## gaseous PH2(NEtMe), name: (ethylmethylamino)phosphine
ωB97X-D3(BJ) results
shortest P-H distance (center to ligand): 1.421 Å
longest P-H distance (center to ligand): 1.434 Å
P-N distance: 1.696 Å
H-P-H angle: 93 degrees
smallest H-P-N angle: 99 degrees
largest H-P-N angle: 103 degrees

## gaseous PH2(NHMe), name: (methylamino)phosphine
ωB97X-D3(BJ) results
shortest P-H distance (center to ligand): 1.418 Å
longest P-H distance (center to ligand): 1.429 Å
P-N distance: 1.696 Å
H-P-H angle: 93 degrees
smallest H-P-N angle: 99 degrees
largest H-P-N angle: 102 degrees